First-principles data

LAK on r²SCAN geometries run on a-InGaZnO4, O atom (bonded to 1 In, 1 Ga and 2 Zn; to 1 Ga and 2 Zn without the defect; 3.64 Å from the defect) at an O vacancy holding one H (charge -1; as H on metal; the missing O was bonded to 1 In, 2 Ga and 1 Zn; nearest metals Ga at 1.8 Å, Ga at 2.1 Å, In at 2.3 Å, Zn at 2.4 Å and In at 3.7 Å) (remark: such values missed their lab check; a learned potential made the glass; metals trap two of the electrons, and in HSE06 such forms are almost never as stable as charge +1) finished: ¹⁷O quadrupole coupling C_Q (eQV_zz/h) = -4.00 MHz